a free-standing (11-20) film of 10 cation layers cut from wurtzite (P63mc) GaN, with 3 H2O taken up on each face per 29 Å² cell by r2SCAN+rVV10 (remark: not checked against measurements) -> diagonal component of the surface stress tensor along the 5.19 Å cell edge (tension positive) 0.40 N/m, diagonal component of the surface stress tensor perpendicular to the 5.19 Å lattice vector (tension taken as positive) 0.27 N/m, magnitude of the surface shear stress along the 5.19 Å cell edge 0.25 N/m